{"compound": "lead cadmium sulfide Pb2CdS3", "space_group": "P-3m1, no. 164", "method": "r²SCAN+rVV10", "density ρ [g cm⁻³]": 7.18, "atomisation energy per atom [eV atom⁻¹]": 3.47}
{"compound": "beryllium aluminum oxide Be4Al2O7", "space_group": "C2221, no. 20", "method": "r²SCAN", "density ρ [g cm⁻³]": 3.27, "atomisation energy per atom [eV atom⁻¹]": 6.17}
{"compound": "V15Mg7LiPO32", "space_group": "P1, no. 1", "method": "r²SCAN+U", "density ρ [g cm⁻³]": 4.18, "signed distance to the hull of all other phases (positive above) [meV per atom]": 45}
{"compound": "scandium cobalt boride Sc2Co21B6", "space_group": "Fm-3m, no. 225", "method": "r²SCAN", "density ρ [g cm⁻³]": 7.93, "signed distance to the hull of all other phases (positive above) [meV per atom]": 43, "atomisation energy per atom [eV atom⁻¹]": 5.17, "density of states at the Fermi level [per eV per atom]": 0.85}